crystal & system & theory & theoretical energy band gap [eV] \\
\hline
SnI2 & sheet & DFT (PBEsol) & 1.95 \\